First-principles data

* monoclinic Zr₂Co₂Cu intermetallic (space group C2/c, No. 15): r2SCAN+rVV10 electronic density of states near the Fermi level (within about 0.2 eV) 0.923 states/eV per atom
* MgInSnP (space group P4mm): DFT-PBEsol calculated electronic band gap 0.0 eV